compound  symmetry  case  functional  remark  result
dissociation of adsorbed CH3CH2CH2C into adsorbed CH3CH2CHC and H on Ru(0001)  -  -  harmonic transition-state theory on optB88-vdW//rev-vdW-DF2  the same calculation in rev-vdW-DF2 missed its lab check on barriers  log10 of the forward rate constant in s⁻¹ (200 °C) 9.6; log10 of the forward rate constant in s⁻¹ (300 °C) 10.2; log10 of the forward rate constant in s⁻¹ (400 °C) 10.6; log10 of the backward rate constant in s⁻¹ (300 °C, per site at unit coverages) 7.8
SiO2 (amorphous, surface OH: 4.1 nm⁻²)  -  band of the twist of SiH2 bonded to two O (mixed with the symmetric Si-O stretch of O bonded to two Si; motion of the slab's own bonds; one mode per cell) at the reacting site after the step O-H* + O-SiH3* → (O)2SiH2* + H2 (earlier: SiH3(NiPr2) binds at O-H and loses NiPr2 as HNiPr2), A_cell = 1.5 nm²  r²SCAN+rVV10  one small patch, and a learned potential made the glass; the product may have lower forms; less sure, as it couples to atoms that were held  share of the named motion in the band 49 %
isolated Hf adatom on an unsupported 1T-PtSe2 monolayer  -  -  r²SCAN+rVV10  the same atoms are lower as another defect; such values missed their lab check  transition level above valence band (+1/0) 0.11 eV; transition level below conduction band (+1/0) 1.46 eV; transition level relative to the vacuum level (+1/0) -5.84 eV
ZrSiO4  I41/amd  vacancy of O next to interstitial H, in its lowest form at each charge  DFT-HSE06  not checked against measurements  change in formation energy at a hydrostatic volume change of -1.5% (charge -1, Fermi level at the valence band top) -32 meV; change in formation energy at a hydrostatic volume change of +1.5% (charge -1, Fermi level at the valence band top) 12 meV; change in formation energy at -2% biaxial strain in the (001) plane (charge -1, Fermi level at the valence band top) -211 meV; change in formation energy at +2% biaxial strain in the (001) plane (charge -1, Fermi level at the valence band top) 53 meV; change in formation energy at -1% strain under uniaxial stress along [100] in the most favourable orientation (charge -1, Fermi level at the valence band top) -94 meV; change in formation energy at +1% strain under uniaxial stress along [100] in the most favourable orientation (charge -1, Fermi level at the valence band top) -28 meV